Calculated properties

Q: What does r2SCAN+rVV10 give for a shorted metal-ferroelectric-metal structure of Pca2_1 Hf0.5Zr0.5O2(111) with Ru(0001) as top and bottom electrodes (6 cation planes thick, ordered alloy, hcp Ru strained to fit the film, abrupt single-domain model, polarization counted from cubic fluorite, with 1/4 O added for each outermost cation at its top interface, polarized away from the top interface, at the interface that the polarization points away from) (remark: not checked against measurements)?
A: The number of contacts from film O to electrode Ru, normalized by interface area is 15.5 per nm², the length of the shortest contact between oxygen in the film and ruthenium in the electrode is 1.97 Å, the average O(film)–Ru(electrode) bond length is 2.11 Å, the number of contacts from film Hf to electrode Ru, normalized by interface area is 15.5 per nm², the length of the shortest contact between hafnium in the film and ruthenium in the electrode is 3.13 Å and the average Hf(film)–Ru(electrode) bond length is 3.51 Å.